DFT results

formula & space group & case & theory & remark & result \\
\hline
Cs2UO2(P2O7) & Pmmn & C on O's site, site 2b at 0.25 0.75 0.09, in the growth that favours it most & r2SCAN with HSE06 band edges & further charges may be stable & defect formation energy ΔHD,q (q = +2, EF = EV) 1.83 eV; defect formation energy ΔHD,q (q = +1, EF = EV) 2.65 eV; defect formation energy ΔHD,q (q = 0, EF = EV) 4.60 eV \\
InAs (indium arsenide) & - & Cr on the In site, in the growth regime where the defect forms most readily & r2SCAN+rVV10 with HSE06 band edges & - & defect formation energy ΔHD,q (q = +1, EF = EV) 1.23 eV; defect formation energy ΔHD,q (q = 0, EF = EV) 1.38 eV; defect formation energy ΔHD,q (q = -1, EF = EV) 2.08 eV \\